{"formula": "Pb2CoPuO6", "sg": "C2/m", "xc": "r²SCAN+U", "volume per atom [Å^3/atom]": 14.0}